DFT results

| Compound | Symmetry | Case | Method | Result |
|---|---|---|---|---|
| orthorhombic B4N3As | Pmm2, no. 25 | - | PBEsol | volume 7.5 Å^3/atom |
| rhombohedral ZrHfC2 | R-3m, no. 166 | +2% biaxial strain in the (0001) plane | r2SCAN | calculated band gap 0.00 eV |